DFT results

RPBE//r2SCAN+rVV10 predicts that the etch step *Ni + *Br → NiBr(g) (the Ni is an adatom, and takes Br from the terrace) on NiAl(110) with a terrace Br coverage of 1.1 nm⁻² (periodic surface cell, 0.92 nm² in area) (remark: not checked against measurements; another form of the site takes a further ligand with no barrier) has a ΔE_r for forming the adsorbed products, before they desorb of -0.49 eV.
r2SCAN+rVV10 predicts that the ligand transfer F* + BCl3 → Cl* + BFCl2, which hands Cl to a top La atom (originally bonded to 9 F; already with 2 Cl in place of as many F) on (0001) facet of LaF₃ (periodic surface cell, 1.33 nm² in area) (remark: not checked against measurements; other bonds change too) has an E(separated products) − E(most strongly bound state found) of 1.22 eV.
ωB97M-V//r2SCAN+rVV10 gives the reaction TiCl3* → TiCl2* + Cl* (further dissociation; following TiCl4 → TiCl3* + Cl*; the grafted Ti is bonded to two O of the surface) on bare monoclinic ZrO₂(-111) (slab model with a 1.33 nm² lateral cell) (remark: not checked against measurements) a reaction energy of -0.16 eV.
optB88-vdW//rev-vdW-DF2 gives the reaction Rh(EtCp)(chd)* → Rh(EtCp)* + chd* on Rh(100) (chd: 1,3-cyclohexadiene) (remark: this method puts whole depositions too far uphill) a ΔE_rxn (species adsorbed separately) of -2.70 eV.
optB88-vdW//rev-vdW-DF2 predicts that the reaction O2* → 2 O* on Si-terminated tetragonal WSi2(112) precovered with 12.9 O per nm² (1.24 nm² cell) (remark: not checked against measurements; the surface itself rearranges; the layer rearranges into a higher form than its reference, and a lower one may exist; it may split as it lands; may include a further rebuilding of the surface) has a ΔE_rxn (species adsorbed separately) of -4.37 eV.
r2SCAN+rVV10//rev-vdW-DF2 gives the reaction Ni(NO)* → Ni* + NO* on Ni/Si-terminated NiSi(010) (axes b < a < c) (remark: this method puts whole depositions too far uphill) a ΔE_rxn (species adsorbed separately) of -0.55 eV.
RPBE//rev-vdW-DF2 gives the reaction HfCpNCl2* → HfCpCl2* + N* on Hf/N-terminated HfN(100) (remark: this method puts whole depositions too far uphill) a ΔE_rxn (species adsorbed separately) of 1.78 eV.
HSE06-D3(BJ)//r2SCAN+rVV10 predicts that the reaction In(CH3)3(g) + NH2* → NH(In(CH3)2)* + CH4(g) (exchange with a surface group; the two bonds swap partners) at a surface In atom on InN (10-10) surface, otherwise clean (neighbouring N capped by H, 1.61 nm² simulation cell) (remark: not checked against measurements; other bonds change too; the surface rearranged as it relaxed) has a reaction energy with both reactants and products at infinite separation of -1.90 eV, a reaction energy from separated reactants to adsorbed products, before desorption of -2.20 eV and a desorption energy of the gaseous product of 0.30 eV.